First-principles data

We ran optB86b-vdW on Ba2BiNbO6 (C2/m) (remark: doubtful: it includes the strain energy of another functional's geometry) and found that its ΔEf is -2.68 eV atom⁻¹.
We ran PBEsol on Pt2Cu5Ni (I4/mmm) (-1% biaxial strain in the (100) plane) (remark: doubtful: the average over energy may be far from the value at the Fermi level itself, and can even change the other way) and found that its DOS near EF (about ±0.2 eV) is 0.784 states/eV per atom.
When CsBrF6 (R-3m) is calculated with HSE06, the ΔEf is -1.47 eV atom⁻¹.
We ran HSE06 on CoGeSi (P21/m) and found that its DOS near EF (about ±0.2 eV) is 0.213 states/eV per atom.
When CeCuOS (P4/nmm) is calculated with BEEF-vdW, the DOS near EF (about ±0.2 eV) is 1.516 states/eV per atom, the degree of spin polarisation around EF is 99.97 % and the maximum spin magnetic moment on a single atom is 0.954 μ_B.
When Y2NiIn (P4/mmm) is calculated with PBEsol+DMFT, the largest long-lived d-shell local moment in the paramagnetic state is 0.075 μ_B, the largest instantaneous d-shell moment m_inst is 1.006 μ_B and the effective mass enhancement is 1.094.
When Ti3CoIr2Al6 (Cmmm) (at 20 GPa) is calculated with PBEsol (remark: without LO-TO splitting), the highest optical phonon frequency at Γ is 429 cm-1.
When Hf4S5Te3 (P3m1) (on the lattice of Ti4S5Te3) is calculated with r2SCAN+rVV10, the lowest Γ-point phonon frequency excluding acoustic modes (imaginary reported as negative) is 16.06 cm-1.
When CuCNTe (R3m) is calculated with EV93, the calculated minimum direct band gap is 1.783 eV.
We ran PET-MAD-S 1.6 (machine-learned potential) on HfIn5 (Cmmm) (remark: without LO-TO splitting) and found that its highest optical phonon frequency at Γ is 155 cm-1.
When Ni2SiO4 (Fd-3m) (+0.8% biaxial strain in the (110) plane) is calculated with r2SCAN+rVV10, the net magnetic moment μ is 0.57 Bohr magnetons per atom.
When TiCu2Ir (Pmm2) is calculated with PBEsol (remark: without LO-TO splitting), the highest optical phonon frequency at Γ is 291 cm-1.
When Sc2IrAg (Fm-3m) is calculated with HSE06 (remark: doubtful: it includes the strain energy of another functional's geometry), the ΔEf is -0.75 eV atom⁻¹.
When Y2Rh3Al (R-3m) is calculated with HSE06, the calculated band gap is 0.00 eV.
When NaRhS2 (P-3m1) (+1% uniaxial strain along [11-20]) is calculated with r2SCAN+D3(BJ)-ATM, the volume is 17.6 Å³ per atom.
When W4Ag (I4/mmm) is calculated with PBEsol, the c33 is 290.3 GPa, the c44 is 112.8 GPa, the direction-averaged Drude plasma frequency is 3.951 eV, the ωp (basal plane) is 3.786 eV, the unscreened plasma frequency along c is 4.262 eV and the ρ × λ (directional average) is 11.45 10⁻¹⁶ Ω m².